According to r2SCAN meta-GGA, Zr3C2Sb2 (R-3m) has a crystal density of 6.52 g/cm³, an energy above the convex hull of competing phases of 37 meV atom⁻¹, a cohesive energy of 6.14 eV per atom and a N(E_F) of 0.17 per eV per atom.
According to r2SCAN meta-GGA, Be₁₂BC₇ (4-3-11) (#148) has a specific surface energy of 0.91 J/m2.
According to RPBE, full-Heusler Fe₂TiGe (#225) (compare: mixture) has a volume calculated with the RPBE functional of 12.37 Å³/atom and a ΔE_f (RPBE) of -0.414 eV per atom.
At the GGA-PBEsol level, Th₂O₂S (10-12) (#164) shows a workfunction of 2.71 eV.
At the RPBE level, the (001) surface of CoNi3Ge4 (Pm) shows an adsorption energy of atomic hydrogen at the GGA-RPBE level of -0.07 eV, an adsorption energy of atomic sulfur at the GGA-RPBE level of -0.79 eV and a hydrogen adsorption energy minus sulfur adsorption energy calculated with the RPBE functional of 0.71 eV.
According to an optimally tuned hybrid (PBE-based, with a spin-orbit correction), BaCu2GeSe2S2 (P3121) has a calculated difference between the minimum direct gap and the fundamental gap with the optimally tuned hybrid functional of 0.04 eV.
According to r2SCAN+U, CrTi(BO₃)₂ (#148) has a bulk modulus K of 202 GPa.
At the r2SCAN meta-GGA level, AgCr₂F₇ (#15) shows a net magnetic moment μ of 0.00 μ_B/atom.